zincblende InP, substitutional H on the P site, neutral, H relaxed off the site, like an interstitial beside a vacancy by PBEsol => H–In distance for the 2 nearest In atoms among the neighbors of H and of its initial site 2.02 Å, longitudinal force constant between H and each of the 2 nearest In atoms neighboring it or its starting site 1.1 eV/Å², H···In contact distance for the 3rd to 4th closest of the In atoms adjacent to H or to its site before relaxation 3.26 Å, H–In bond-stretching force constant (3rd to 4th closest In atoms among the neighbours of H and of its original site) 0.1 eV/Å²